DFT results

HSE06 + transition-state theory with a kT/h prefactor predicts that a regular O atom near the interface of Al2O3 on As-terminated In0.5Ga0.5As(001) (1.5 Å into the amorphous Al2O3 from interface 1, the upper As-terminated (001) face of In0.5Ga0.5As against Al2O3, total charge +1, reaction: H in a bond of the channel → H on the interface's O) (remark: one path at one site in one model; an end point may not be fully relaxed; more than one step, with one saddle converged; not checked against measurements) has a log10(k<sub>rev</sub>/s⁻¹) with zero-point energy correction at 125 °C of 2.8 and a log10(k<sub>rev</sub>/s⁻¹) with zero-point energy correction at 400 °C of 7.2.